PtAgCu2 [P4/mmm], (110) surface, 3.9 Å film
functional: r2SCAN+SOC
remark: doubtful
work function: 4.99 eV

Mo<sub>3</sub>WS<sub>2</sub>Se<sub>6</sub> [No. 6], vanadium-on-molybdenum substitution (site 2 of 3), 1 of 6 replaced
functional: r2SCAN+rVV10
substitution energy: 0.07 eV

Tc2PdPtO8 [P-1]
functional: AM05
density of states within about 0.4 eV of the Fermi level: 0.587 states/eV per atom

Zn<sub>8</sub>Ag<sub>3</sub>Sc [No. 156]
functional: DFT (r2SCAN)
remark: doubtful: the k-mesh, or the interpolation on it, may be too coarse
lattice constant a: 5.044 Å
lattice constant c: 8.398 Å